(10-2)-oriented monoclinic Ni$_{5}$Pt$_{3}$ surface (space group No. 10) / DFT (r2SCAN) / surface formation energy: 2.1 J/m2
(101)-oriented orthorhombic LaInN$_{2}$ surface (space group No. 62) / DFT (r2SCAN) / surface formation energy: 1.1 J/m2
(30-1)-oriented monoclinic Ca$_{7}$CuZn$_{8}$O$_{16}$ surface (space group No. 4) / DFT (r2SCAN) / surface formation energy: 1.1 J/m2
(10-2)-oriented monoclinic Sr$_{3}$GaN$_{3}$ surface (space group No. 14) / r2SCAN+rVV10 / surface formation energy: 1.1 J/m2
(001)-oriented tetragonal CdSb$_{2}$O$_{6}$ surface (space group No. 136) / DFT (r2SCAN) / surface formation energy: 1.3 J/m2
(010)-oriented orthorhombic CdS$_{2}$ surface (space group No. 61) / r2SCAN+rVV10 / surface formation energy: 0.5 J/m2
Co3BeAl2 (space group P4/mmm), (102) surface, no spin / DFT (r2SCAN) / surface formation energy: 2.8 J/m2
IrSn4 (space group P3121), (11-20) surface / DFT (r2SCAN) / surface formation energy: 0.8 J/m2